Calculated properties

Formula	Space group	System	Method	Remark	Result
β-gallium oxide	C2/m	Hf–vacancy defect pair (Hf(Ga)–Vac(Ga)), charge -1, spin 1/2, on the Ga site with 4 O at a mean 1.84 Å and the Ga site with 4 O at a mean 1.84 Å, about Cs symmetry, nucleus: Hf with 6 O at 2.04 to 2.08 Å, part of the defect, 3.74 Å from the atom with the most spin	r2SCAN on HSE06 geometries	this charge is never the stable one	spin-up minus spin-down electron count in the atom's Voronoi cell 0.000 electrons
initially bare Al(100), after adsorbing 12.6 S per nm²	-	reaction 1/2 S2(g) → S(surface), 1.27 nm² cell	r2SCAN+rVV10	this method missed its lab check; a rebuilt layer, which a real surface needn't reach	average reaction energy from zero to this coverage -2.67 eV; mean energy of reaction for raising the coverage from 9.4 per nm² to this value -2.80 eV
single interstitial V atom in a-W2C	-	starting positions at the largest voids, after relaxation, mean over sites	RPBE on r2SCAN geometries	the same calculation in r2SCAN missed its lab check; a learned potential made the glass; the glass settled further at some sites; single hops understate the barrier to diffusion	min Em (single hop) 1.71 eV; E_sol(TS) of the lowest-barrier hop, ref. bulk V 1.34 eV
the reaction CoCp(CO)2* → CoCp(CO)* + CO* on Co/Si-terminated CoSi(100) precovered with 14.1 Si per nm²	-	1.56 nm² cell	harmonic transition-state theory on r2SCAN+rVV10//rev-vdW-DF2	the same calculation in rev-vdW-DF2 missed its lab check on clean surfaces' barriers; the surface itself rearranges; only an estimate, as no saddle converged; the slab's lower magnetic state isn't used; may be too fast, as any rise to the separated fragments isn't counted	log10 of the rate constant of the forward reaction in s⁻¹ at 200 °C 10.4; log10 of the rate constant of the forward reaction in s⁻¹ at 300 °C 10.7; log10 of the rate constant of the forward reaction in s⁻¹ at 400 °C 11.0; log10 of the fraction of gas-phase collisions with the surface that lead to reaction at 300 °C 0.0
adsorbate-free Mo(110)	-	band of the symmetric C-H stretch of CH3 bonded to Al (one mode per cell) at the reacting site after the step AlMe3 → AlMe2* + Me*, slab model with a cell area of 1.1 nm²	r2SCAN+rVV10	not checked against measurements; the product may have lower forms	absolute IR intensity A per cell (E-field perpendicular to the surface) 8.7 km/mol
SiOₓ glass (x = 1.5, simulated as Si44O66)	-	reaction Si-O + NH3 → Si-NH2 + H-O of one molecule with one Si-O bond, at a representative 1.63 Å Si–O bond, attacked Si coordinated by 4 O, leaving O by 2 Si, Si–O–Si angle 156°, before adsorption of the molecule	r2SCAN+rVV10	the glass is a bond-switching model	Bader effective charge of the Si being attacked 3.27 e; Bader charge on the leaving O atom -1.64 e
cubic SrTiO3 (Pm-3m) with Sb at 3.7% of the Ti positions and a dopant density of 6.2 × 10²⁰ /cm³	-	periodically repeated neutral dopants, lattice constants fixed at the undoped r2SCAN values, no SOC	r²SCAN	not checked against measurements; forms that distort the whole host were lower	Fermi-surface band velocity as a fraction of the undoped band's, corrected for folding by the dopant superlattice 0.98; Bloch spectral weight of the unfolded band at the Fermi level EF 88 %; Sb contribution to the band at the Fermi level 0.1 %; site-projected band weight at the Fermi surface (replaced atom, before doping) 3.6 %
amorphous InGaZnO4 with 6.9 OH per nm²	-	band of the antisymmetric deformation of CH3 bonded to C (mixed with the scissor of CH2 bonded to C and N; 4 modes per cell) at the reacting site before the step O-H* + O-SiH2(NEt2)* → (O)2SiH2* + HNEt2 (earlier: SiH2(NEt2)2 binds at O-H and loses NEt2 as HNEt2), 1.2 nm² cell	GGA-PBEsol	not checked against measurements; one small patch, and a learned potential made the glass	absolute IR intensity A per cell (E-field perpendicular to the surface) 5.5 km/mol
Hf0.5Zr0.5O2:Ba (Pca2₁, 3.12% cation-site substitution, 1.56% of O sites vacant for charge balance)	-	(001) film, +3% biaxial strain, Zr16Hf15BaO63 SQS cell, homogeneous polarization switching via Pbcm with O crossing the cation planes	GGA-PBEsol	the same calculation in r2SCAN+rVV10 missed its lab check; real films switch at far lower fields	intrinsic switching field from the maximum slope of the energy path, forward 15.5 MV/cm; backward intrinsic coercive field (maximum-slope estimate from the switching path) 15.5 MV/cm
rock-salt magnesium oxide	-	Mg-site Pt (Pt(Mg)), μ_tot(q = -1) = 1 μB, μ_tot(q = -2) = 0 μB	DD-r2SCAN	one vibration describes it poorly; such values missed their lab check	mean number of phonons emitted (Huang–Rhys factor) on relaxing in charge state -1 from the charge -2 geometry 130; ħΩ (charge -1, -1/-2 configuration coordinate) 16 meV; mean number of phonons emitted (Huang–Rhys factor) on relaxing in charge state -2 from the charge -1 geometry 100; ħΩ (charge -2, -1/-2 configuration coordinate) 19 meV; free-to-bound emission linewidth at 0 K (hole capture in charge state -2) 0.51 eV
AlN (10-10) bearing one F on every topmost Al atom and one H on every topmost N atom	-	recoil ejection of Al from the surface, Al recoil perpendicular to and away from the surface, site 2.45 Å below the outermost atom, 4 Al–N surface bonds, cell area 0.93 nm², 0 K	r2SCAN molecular dynamics	not checked against measurements; it probably comes clear as an ion, and the cost of making it neutral is counted; it probably has to squeeze past another atom; a weaker kick sends it skimming sideways, and might free it in the end; from the kinematics of one elastic head-on hit from behind, so not a sputtering threshold	minimum He ion energy needed to transfer the threshold recoil energy 50.6 eV; minimum Ne ion energy needed to transfer the threshold recoil energy 23.2 eV; minimum Ar ion energy needed to transfer the threshold recoil energy 23.6 eV; minimum Kr ion energy needed to transfer the threshold recoil energy 30.9 eV; minimum Xe ion energy needed to transfer the threshold recoil energy 40.2 eV; knock-on threshold (incident electron energy) 229 keV
amorphous In-Ga-Zn oxide (In:Ga:Zn = 4:1:1)	-	Ga atom (bonded to 4 O; 3.28 Å from the defect) at interstitial H (charge -1; as a hydroxyl; nearest metals In at 2.6 Å, In at 2.7 Å, In at 2.8 Å, Zn at 3.2 Å and In at 3.2 Å)	r²SCAN	such values missed their lab check; a learned potential made the glass; it may ionize in a larger cell; metals trap two of the electrons, and in HSE06 such forms are almost never as stable as charge +1	⁷¹Ga C_Q -14.4 MHz; quadrupolar asymmetry 0.69